DFT results

the gas-phase dissociative electron attachment e⁻ + Ir(OMe) → Ir⁻ + OCH3 was studied in CCSD(T)//ωB97X-D3(BJ) (remark: not checked against measurements), where its thermochemical threshold at 0 K equals 1.25 eV.
the gas-phase dissociative electron attachment e⁻ + B(CH2tBu)Cl2 → BCl2⁻ + CH2tBu was studied in B2GP-PLYP-D3(BJ)//ωB97X-D3(BJ) (remark: not checked against measurements), where its thermochemical threshold at 0 K equals 3.11 eV.
Within B2GP-PLYP-D3(BJ)//ωB97X-D3(BJ), the gas-phase dissociative electron attachment e⁻ + AlCl2(SH) → AlCl(SH)⁻ + Cl (remark: not checked against measurements) is found to have a thermochemical threshold at 0 K of 2.85 eV.
Within PBE0-D3(BJ)//ωB97X-D3(BJ), the gas-phase dissociative ionization e⁻ + Ta(NtBu)(NEtMe) → Ta(NtBu) + NEtMe⁺ (rearranged) + 2 e⁻ (remark: not checked against measurements) is found to have a thermochemical threshold at 0 K of 8.96 eV.
the gas-phase electron-impact dissociative ionization e + MoO2FCl → MoO2Cl⁺ + F + 2e was studied in B2GP-PLYP-D3(BJ)//ωB97X-D3(BJ) (remark: not checked against measurements), where its thermochemical threshold at 0 K equals 14.70 eV.
the gas-phase dissociative ionization e⁻ + MoCl5(SMe2) → MoCl4(SMe2)⁺ + Cl + 2 e⁻ was studied in B2GP-PLYP-D3(BJ)//ωB97X-D3(BJ) (remark: not checked against measurements), where its thermochemical threshold at 0 K equals 9.90 eV.
dissociative ionization of gaseous TaOCl into TaO + Cl⁺ + 2 e⁻ by electron impact was studied in B2GP-PLYP-D3(BJ)//ωB97X-D3(BJ) (remark: not checked against measurements; a ground state's spin is unsure; lacks the spin-orbit correction), where its thermochemical threshold at 0 K equals 17.35 eV.
Within ωB97M-V//ωB97X-D3(BJ), the gas-phase ion-pair formation e⁻ + MoOCl(NEtMe) → MoOCl⁻ + NEtMe⁺ (rearranged) + e⁻ (remark: not checked against measurements; a ground state's spin is unsure) is found to have a thermochemical threshold at 0 K of 6.99 eV.
the gas-phase electron-impact dissociative ionization e + GeCl2(OH2) → GeCl(OH2)⁺ + Cl + 2e was studied in PBE0-D3(BJ)//ωB97X-D3(BJ) (remark: not checked against measurements), where its thermochemical threshold at 0 K equals 10.63 eV.
Within PBE0-D3(BJ)//ωB97X-D3(BJ), the CF3⁺ + SiF + 2e⁻ fragmentation channel of gas-phase Si(CF3)F under electron impact (remark: not checked against measurements) is found to have a thermochemical threshold at 0 K of 11.90 eV.
the gas-phase dissociative electron attachment e⁻ + B2(OH)4 → HOB(OH)B(O)OH + H⁻ (parent molecule: tetrahydroxydiboron) was studied in B2GP-PLYP-D3(BJ)//ωB97X-D3(BJ) (remark: not checked against measurements), where its thermochemical threshold at 0 K equals 4.06 eV.
Within ωB97M-V//ωB97X-D3(BJ), the reaction InH3(g) + e⁻ → InH2⁻(g) + H(g) (remark: not checked against measurements) is found to have a thermochemical threshold at 0 K of 1.71 eV.
Within r2SCAN-D4//ωB97X-D3(BJ), the gas-phase dissociative ionization e⁻ + WF5(NHtBu) → WF5⁺ + NHtBu + 2 e⁻ (remark: not checked against measurements) is found to have a thermochemical threshold at 0 K of 12.12 eV.
Within B2GP-PLYP-D3(BJ)//ωB97X-D3(BJ), the gas-phase ion-pair formation e⁻ + GeH(OMe)2 → GeH(OMe)⁻ + OCH3⁺ (rearranged) + e⁻ (remark: not checked against measurements) is found to have a thermochemical threshold at 0 K of 8.81 eV.
the gas-phase electron-impact dissociative ionization e + AlH(SH) → Al(SH)⁺ + H + 2e was studied in PBE0-D3(BJ)//ωB97X-D3(BJ) (remark: not checked against measurements), where its thermochemical threshold at 0 K equals 10.27 eV.
the dissociative attachment process e + SnH(NH2)2 → H⁻ + Sn(NH2)2 in the gas phase was studied in PBE0-D3(BJ)//ωB97X-D3(BJ) (remark: not checked against measurements), where its thermochemical threshold at 0 K equals 0.49 eV.
the gas-phase dissociative electron attachment e⁻ + ScH2(OH) → ScH(OH)⁻ + H was studied in r2SCAN-D4//ωB97X-D3(BJ) (remark: not checked against measurements), where its thermochemical threshold at 0 K equals 2.28 eV.
Within PBE0-D3(BJ)//ωB97X-D3(BJ), the gas-phase dissociative ionization e⁻ + SiEtCl2 → SiEtCl + Cl⁺ + 2 e⁻ (remark: not checked against measurements) is found to have a thermochemical threshold at 0 K of 16.53 eV.
Within r2SCAN-D4//ωB97X-D3(BJ), the CO⁺ + Pt(CO)2(NH3) + 2e⁻ fragmentation channel of gas-phase Pt(CO)3(NH3) under electron impact (remark: not checked against measurements) is found to have a thermochemical threshold at 0 K of 14.78 eV.
Within ωB97M-V//ωB97X-D3(BJ), the gas-phase ion-pair formation e⁻ + InMeCl2 → InCl2⁻ + CH3⁺ + e⁻ (remark: not checked against measurements) is found to have a thermochemical threshold at 0 K of 9.14 eV.
Within PBE0-D3(BJ)//ωB97X-D3(BJ), the gas-phase dissociative ionization e⁻ + nPrCHO → nPr⁺ (rearranged) + HCO + 2 e⁻ (parent molecule: butanal) is found to have a thermochemical threshold at 0 K of 10.68 eV.
the gas-phase ion-pair formation e⁻ + W(iPr)F5 → WF5⁻ + iPr⁺ + e⁻ was studied in ωB97M-V//ωB97X-D3(BJ) (remark: not checked against measurements), where its thermochemical threshold at 0 K equals 6.67 eV.
Within r2SCAN-D4//ωB97X-D3(BJ), the gas-phase ion-pair dissociation e⁻ + IrClBr2 → IrClBr⁺ + Br⁻ + e⁻ (remark: not checked against measurements; a ground state's spin is unsure) is found to have a thermochemical threshold at 0 K of 8.52 eV.
Within PBE0-D3(BJ)//ωB97X-D3(BJ), the gas-phase ion-pair formation e⁻ + GaMeBr → GaMe⁺ + Br⁻ + e⁻ (remark: not checked against measurements) is found to have a thermochemical threshold at 0 K of 6.94 eV.